compound; space group; method; remark; magnetic moment [μ_B/atom]
DyMn4O8; Cm; DFT-r2SCAN; 4f moments left out; 0.2
LaHo3S6; P21/m; DFT-r2SCAN; 4f moments left out; 0.0
Mn4Rb8F19; P4mm, No. 99; r2SCAN+U; -; 0.2
Hf6BaS8; P-6, No. 174; DFT-r2SCAN; -; 0.0
BiB3S4Cl; P-1; r2SCAN+rVV10; -; 0.0
CuSc5As3; P6_3/mcm, No. 193; DFT-PBE; -; 0.0
NaRhSi2O6; C2/c; r2SCAN+rVV10; -; 0.0
Be4Rh3; C2/m, No. 12; DFT-r2SCAN; -; 0.0
Pb2Pt; I4/mmm, No. 139; DFT-r2SCAN; -; 0.0
ordered CrI1.5Br1.5; P1, No. 1; r2SCAN+rVV10; -; 0.8
FeYO2; R-3m, No. 166; DFT-r2SCAN; -; 0.0
FeZrO3F2; C2/c; DFT-r2SCAN; -; 0.0